Calculated properties

optB86b-vdW+U gives Pb6SiO8 (space group No. 216) an electron effective mass of 0.43 m_e.
DFT-PBEsol predicts that Cs3RbMg4Bi4 (space group I4mm) has an electron effective mass of 0.08 m_e.
TM predicts that PbLi2Br4 (space group No. 12) (remark: doubtful: it relaxed to a cell whose proportions differ from the given one's by over 8%) has an electron effective mass of 0.42 m_e.
DFT-PBEsol gives Fr2AgGaF6 (space group Fm-3m) an electron effective mass of 0.38 m_e.